| Formula | Symmetry | System | Functional | Remark | Result |
|---|---|---|---|---|---|
| Al2O3/Ga-terminated GaSb(001) | - | O atom (bonded to 1 Al at 1.71 Å and 2 Ga at 1.97 to 2.03 Å; 0.4 Å into the GaSb from the interface) in a stack | HSE06 ΔSCF | atoms' shifts narrowly missed their lab check; one small model of the interface; includes this model's interface dipole | oxygen 1s binding energy minus its average over the interior of the amorphous Al2O3 layer -2.05 eV |
| 4H-SiC | P63mc | O on C's site next to Ti on Si's site, 4H polytype, charge +1, spin 1/2, on the hexagonal site of C and the quasi-cubic site of Si, about Cs symmetry | r²SCAN on HSE06 geometries | - | total spin population on the C atoms 0.04 electrons; total spin population on the O atoms 0.04 electrons; total spin population on the Si atoms 0.11 electrons; total spin population on the Ti atoms 0.81 electrons |
| post-reaction complex of the gas-phase ligand exchange Ni(acac)2 + SiCl4 → Ni(acac)Cl + SiCl3OC(CH3)(CHC(CH3)(O)) | - | triplet; acac: acetylacetonate | ωB97X-D3(BJ) | a ground state's spin is unsure | relative entropy at 298 K and 1 bar (vs. separated reactants) -177.8 J/(mol K) |
| gas-phase reaction Hf(N(CH3)2)3Cp + SiH3NHSiH3 → Hf(N(SiH3)2)(N(CH3)2)2Cp + HN(CH3)2 | - | second reactant: a molecular model of an imide bridge; surface modeled: silicon nitride | ωB97M-V//ωB97X-D3(BJ) | not checked against measurements | Gibbs free energy of reaction at 200 °C and 1 bar -27.7 kJ/mol; Gibbs free energy of reaction at 300 °C and 1 bar -25.9 kJ/mol; Gibbs free energy of reaction at 400 °C and 1 bar -24.2 kJ/mol |
| a-InGaZnO (In:Ga:Zn = 2:1:1) | - | Ga atom (bonded to 4 O; 3.04 Å from the defect) at an O vacancy with one H 2.3 Å away (charge -1; as H on metal; the missing O was bonded to 1 In and 2 Ga; the metals nearest to the vacant site are Ga at 1.7 Å, In at 1.7 Å, Ga at 2.2 Å, Zn at 3.2 Å and In at 3.2 Å) | LAK on r²SCAN geometries | such values missed their lab check; a learned potential made the glass; it may ionize in a larger cell; metals trap two of the electrons, and in HSE06 such forms are almost never as stable as charge +1 | ⁷¹Ga quadrupole coupling constant (C_Q) 22.1 MHz |
| ZrSi2 | Cmcm | C49 structure, axes c < a < b, in tension along [100], other stresses relaxed | DFT (r2SCAN) | - | lateral strain normal to both the tensile axis and [010] at 1% elongation -0.2 %; lateral strain normal to both the tensile axis and [010] at 2.5% elongation -0.5 %; lateral strain normal to both the tensile axis and [010] at 5% elongation -1.1 %; lateral strain normal to both the tensile axis and [010] at 7.5% elongation -1.7 % |
| NbAl3 | I4/mmm | Al-site Sb, the lowest of the inequivalent sites | DFT (r2SCAN) | not checked against measurements | Sb impurity formation energy, referenced to bulk Sb and bulk Al 1.26 eV |
| amorphous Ga-Zn oxide (Ga:Zn = 5:1) | - | O atom (neighbours Ga at 1.88 Å (which has 4 O), Ga at 1.90 Å (5 O), Ga at 1.91 Å (4 O); 2.16 Å from the defect) at an O vacancy (charge +2; the missing O was bonded to 2 Ga and 1 Zn; nearest metals Ga at 2.1 Å, Ga at 2.5 Å, Zn at 2.6 Å, Ga at 2.9 Å and Ga at 3.3 Å), 1 eV broadening, energy scale calibrated to ZnO's measured peak | LAK with a full core hole on r²SCAN geometries | such values missed their lab check; a learned potential made the glass; includes a lasting rearrangement of the glass | O K-edge XANES onset energy at σ = 0.25 Mb 533.09 eV; normalized first moment of the O K-edge XAS spectrum over 528–548 eV 538.36 eV; energy position of peak 1 of 2 in the O K-edge X-ray absorption near-edge structure 534.9 eV; photon energy of O K-edge absorption peak 2 of 2 537.7 eV |
| amorphous In-Ga-Zn oxide (In:Ga:Zn = 2:1:2) | - | O atom (bonded to 2 In, 1 Ga and 1 Zn; 2.97 Å from the defect) at an O vacancy holding one H (charge -1; as H on metal; the missing O was bonded to 2 In and 2 Zn; nearest metals In at 2.0 Å, Zn at 2.0 Å, In at 2.1 Å, Zn at 2.3 Å and Ga at 3.4 Å) | DFT (r2SCAN) | such values missed their lab check; a learned potential made the glass; it may ionize in a larger cell; metals trap two of the electrons, and in HSE06 such forms are almost never as stable as charge +1 | ¹⁷O NMR quadrupolar coupling parameter C_Q 1.71 MHz; quadrupole asymmetry parameter η 0.73 |
| amorphous In-Ga-Zn oxide (In:Ga:Zn = 5:1:6) | - | Zn atom (bonded to 4 O; 2.30 Å from the defect) at an O vacancy with one H 3.3 Å away (charge -1; as H on metal; the missing O was bonded to 2 In and 2 Zn; the metals nearest to the vacant site are In at 1.6 Å, Zn at 1.8 Å, Zn at 2.0 Å, Zn at 2.3 Å and Zn at 3.6 Å) | LAK on r²SCAN geometries | such values missed their lab check; a learned potential made the glass; it may ionize in a larger cell; metals trap two of the electrons, and in HSE06 such forms are almost never as stable as charge +1; the sign means little, as η is near 1 | ⁶⁷Zn NMR quadrupolar coupling parameter C_Q 26.4 MHz |
| slab model of the cubic ZrO2 (100) surface (Fm-3m, free-standing, 6 cation layers) | - | with 2 H2O taken up on each face per 26 Å² cell | HSE06 on r²SCAN+rVV10 geometries | not checked against measurements | total energy of the corresponding bulk phase relative to the bulk m-phase (P21/c) 169.9 meV per cation |
| ZnSe (F-43m) with 6.25% of the Se atoms replaced by Cl (1.4×10²¹ cm⁻³) | - | periodic array of neutral dopants, at the undoped r2SCAN lattice, no spin-orbit coupling | DFT (r2SCAN) | not checked against measurements | free-electron density normalized to the dopant density (n/N_dop) 1 |